{"formula": "cubic NaHg4SbTe3", "sg": "P-43m, no. 215", "xc": "r²SCAN+rVV10", "V/N [Å³ per atom]": 32.5}
{"formula": "rhombohedral MoFe", "sg": "R-3m, no. 166", "xc": "r²SCAN", "calculated energy gap [eV]": 0.00}
{"formula": "rhombohedral CoAuS2", "sg": "R-3m, no. 166", "case": "(01-12) slab, no spin", "xc": "r²SCAN", "ionization energy [eV]": 5.60}
{"formula": "monoclinic Ca3Hf2Ge", "sg": "Pm, no. 6", "xc": "r²SCAN", "formation energy [eV atom⁻¹]": -0.31}
{"formula": "orthorhombic CrNi8Si2", "sg": "Immm, no. 71", "xc": "r²SCAN", "calculated energy gap [eV]": 0.00}
{"formula": "monoclinic BaGa4C5", "sg": "P21/m, no. 11", "xc": "PET-MAD, harmonic, on a structure that the potential relaxed and DFT didn't", "minimum optical mode frequency at Γ from a machine-learning force field (MLFF, imaginary modes negative) [cm^-1]": 7, "highest Γ-point phonon frequency without LO-TO splitting (machine-learning potential) [cm^-1]": 1545, "minimum phonon frequency over cell-doubling q-points with a machine-learned interatomic potential (negative values denote imaginary frequencies) [cm^-1]": 2, "frequency of the most unstable phonon mode with a machine-learned interatomic potential (negative, or 0 if all modes are stable) [cm^-1]": 0, "phonon ω_max (MLIP) [cm^-1]": 1619, "average vibrational frequency calculated with a machine-learned force field [cm^-1]": 504}
{"formula": "monoclinic Be2Al6O11", "sg": "P21, no. 4", "xc": "r²SCAN", "formation energy [eV atom⁻¹]": -3.20}
{"formula": "Zn2SeS", "sg": "Pna21", "case": "light: 405, lifetime: 1, gap: HSE06, bands: semilocal", "xc": "a photovoltaic cell's simulation (drift-diffusion, with HSE06's gap and AMSET on r²SCAN's bands)", "monochromatic cell efficiency η at 405 nm [%]": 64.9, "Voc under 405 nm laser irradiation [V]": 2.34, "short-circuit current density Jsc normalized to laser irradiance at 405 nm [mA/W]": 311, "fill factor (FF) under a 405 nm laser [%]": 89}
{"formula": "Cu3SnO5", "sg": "Pna21", "xc": "r²SCAN+U", "largest local moment [μ_B]": 0.70, "μ_0M_s [T]": 0.00, "ferromagnetic stabilization energy relative to the lowest competing magnetic order [meV per magnetic atom]": -4}
{"formula": "orthorhombic CsTi3Bi3", "sg": "Immm, no. 71", "xc": "r²SCAN", "calculated energy gap [eV]": 0.00}
{"formula": "ZrTi2O5", "sg": "P21/c", "xc": "r²SCAN+U", "ρ [g/cm³]": 4.96, "E_compound − E_competing phases [meV/atom]": 26}
{"formula": "orthorhombic Sc2NbO5", "sg": "Pnnm, no. 58", "case": "no spin", "xc": "r²SCAN", "formation energy [eV atom⁻¹]": -3.40}